{"compound": "BF2 adsorbed on Mo(321) with an B precoverage of 23.4 nm⁻²", "system": "1.11 nm² cell", "method": "rev-vdW-DF2", "remark": "the layer has a lower arrangement that the search missed", "shortest bond from adsorbate B to surface B [angstrom]": 1.74, "F-B bond length of the adsorbed species [angstrom]": 1.33}